DFT-r2SCAN predicts that the V$_{\mathrm{As}}$–Si$_{\mathrm{Ga}}$ complex in zinc-blende gallium arsenide [F$\bar{4}$3m] (charge 0, atom: As with 1 Si at 2.46 Å and 3 Ga at 2.46 to 2.47 Å, 2.5 Å from the defect) (remark: the vacancy's electrons may be shared out unevenly) has a ground-state Bader charge of As of -0.73 e and a defect-induced change in the Bader charge on arsenic of -0.06 e.